BaCaBiBr (10-11) (R-3m, rhombohedral), 9.0 Å thick film by PBEsol => surface formation energy 0.46 J m⁻²
W8Mo (I4/mmm), (110) surface, 20.0 Å film by EAM (force field) => surface formation energy 2.60 J m⁻²
Rh5Pt4 (001) (I4/mmm, tetragonal), 7.7 Å thick film by r²SCAN => surface formation energy 2.37 J m⁻²
K2CuIrH6 (P-3m1), (11-20) surface, 11.3 Å film by vdW-DF3-opt1 (remark: doubtful: it includes the strain energy of another functional's geometry) => surface formation energy 0.42 J m⁻²
AcHO2 (100) (P21, monoclinic), 12.7 Å thick film by PBEsol => surface formation energy 0.54 J m⁻²
TiV2C2 (010) (Immm, orthorhombic), 8.0 Å thick film by r²SCAN => surface formation energy 2.34 J m⁻²
MoRu3Si2 (110) (P4/mmm, tetragonal), 8.1 Å thick film by r²SCAN => surface formation energy 2.31 J m⁻²
BaYNO (100) (Pca21, orthorhombic), 3.6 Å thick film by mBEEF (remark: doubtful: it includes the strain energy of another functional's geometry) => surface formation energy 0.74 J m⁻²